DFT results

Formula; Functional; Remark; Insulator density [g/cm³]; Insulator's optical permittivity
amorphous Si0.6Hf0.4O1.45N0.36 on monolayer WS2; DFT (r2SCAN); "a learned potential made the glass; this method failed its lab check"; 4.781; 3.080